- Ca2CdAs2 (space group Cm): r²SCAN+rVV10 shear modulus 34 GPa, elastic modulus (E) 85 GPa